Simulation summary

When monoclinic Mo₂ScBi₃O₁₂ [C2/c] is calculated with HSE06, the n-type Fermi surface complexity factor Nv*K* from HSE06 is 1.5, the minimum eigenvalue of the electron effective mass tensor at the HSE06 level is 2.39 m₀, the HSE06 electron effective mass along the heaviest direction is 25.34 m₀, the smallest HSE06-calculated vertical energy difference between the electron band and the next band near the CB edge is 0.00 eV, the assured Nv*K* for electrons (HSE06) is 1.5 and the assured DOS mass md* for electrons from HSE06 is 6.26 m₀. When monoclinic Sr₃Si₂As₄ [C2/c] is calculated with HSE06, the n-type Fermi surface complexity factor Nv*K* from HSE06 is 1.8, the minimum eigenvalue of the electron effective mass tensor at the HSE06 level is 0.23 m₀, the HSE06 electron effective mass along the heaviest direction is 2.80 m₀, the smallest HSE06-calculated vertical energy difference between the electron band and the next band near the CB edge is 0.30 eV, the assured Nv*K* for electrons (HSE06) is 1.8 and the assured DOS mass md* for electrons from HSE06 is 0.61 m₀.